We ran HSE06+D3(BJ) on W₃TaS₇Se in Pm and found that its density of electronic states g(E) within roughly 0.4 eV on either side of the Fermi level is 0.183 states/eV per atom.

We ran HSE on Ni₂FeS₄ in I4₁/amd and found that its density of electronic states g(E) within roughly 0.4 eV on either side of the Fermi level is 0.412 states/eV per atom.

When Al₃W₆Nb₂Ta in Immm is calculated with r²SCAN, the compression modulus is 224 GPa.

We ran rMS-RPBEl on La incorporated on the Y sublattice in Rh₃Y₂Ge in R3̄m (1 in 8) and found that its density of electronic states g(E) within roughly 0.4 eV on either side of the Fermi level is 0.515 states/eV per atom.

When Ga incorporated on the In sublattice in InZr₃C in Cmcm (1 in 6) is calculated with r²SCAN-L (remark: doubtful: it includes the strain energy of another functional's geometry), the energy of substitution is -0.41 eV.

When Pd₄La₃ in R3̄ is calculated with r²SCAN, the lattice parameter along the a axis is 14.02 Å and the unit cell dimension c is 5.803 Å.

We ran HISS on a neutral Mo vacancy (site 1 of 3) in TaMo3Se4Te4 in Cm (24-atom cell) and found that its density of electronic states g(E) within roughly 0.4 eV on either side of the Fermi level is 0.223 states/eV per atom.

We ran HSE03 on a neutral Li monovacancy (site 4 of 6) in CuMnLi₁₄O₉ in P3 (25-atom cell) and found that its net spin magnetization integrated over the cell is 3 μB and its maximum local spin moment is 2.479 μB.

We ran r²SCAN on Ca₃BaSe₄ in P4/mmm and found that its ΔH_f is -2.26 eV per atom.

When Pb incorporated on the Sb sublattice in In₂AgAu₇Sb₂ in I4/mmm (1 in 4) is calculated with SOGGA11, the energy of substitution is 0.06 eV.

We ran r²SCAN on W incorporated on the Sr sublattice (5-fold site) in Sr₅O₄ in I4/m (1 in 20) and found that its energy of substitution is 5.85 eV.

When Co incorporated on the Pt sublattice in NiPt₃Se₈ in R3̄m (1 in 12) is calculated with HSE (remark: doubtful: it includes the strain energy of another functional's geometry), the energy of substitution is 0.56 eV.